compound; system; method; remark; oxygen-17 quadrupolar coupling C_Q [MHz]; electric field gradient asymmetry parameter
amorphous InGaZnO₄ cooled from the melt at 3 K/ps; "O atom (bonded to 1 In, 1 Ga and 2 Zn; 2.93 Å from the defect) at interstitial H (charge -1; as H on metal; nearest metals Zn at 1.7 Å, In at 1.8 Å, In at 2.8 Å, Ga at 3.3 Å and Zn at 3.5 Å)"; r2SCAN; "such values missed their lab check; a learned potential made the glass; usually not the lowest form at this charge"; -2.60; 0.83